Calculated properties

Compound & Case & Method & Length of the newly formed P-As bond in the product [angstrom] & Length of the newly formed H-As bond in the product [angstrom] \\
\hline
adsorbate-free GaAs(001)-β2(2×4) & reaction PH2C(CH3)3(g) → PHC(CH3)3* + H* (dissociative adsorption) at the two atoms of one dimer (bare As and bare As), top dimer, 2.55 nm² surface cell & r2SCAN+rVV10 & 2.33 & 1.51 \\